DFT results

- otherwise bare GaSb(110), reaction In(CH3)2* → InCH3* + CH3(g) (desorption of a radical) at a surface Sb atom, 1.58 nm² cell: HSE06-D3(BJ)//r2SCAN+rVV10 (remark: not checked against measurements; its electronic state is in doubt) ΔE_des 2.40 eV
- otherwise clean AlAs(001)-c(4×4)β, reaction Cl* → Cl(g) (desorption of a radical) at a surface As atom, a neighbouring As bears nothing, the dimer is the middle one of its block, 1.28 nm² cell: r2SCAN+rVV10 (remark: not checked against measurements; includes a rearrangement of the surface; the surface rearranged as it relaxed) ΔE_des 1.93 eV